clean c(4×4)α-reconstructed GaAs(001) surface, reaction InCl(g) → InCl* (adsorption of a growth species), surface supercell of 1.28 nm² / rev-vdW-DF2//r2SCAN+rVV10 (remark: not checked against measurements; includes a rearrangement of the surface) / E_ads (negative for exothermic adsorption): -1.39 eV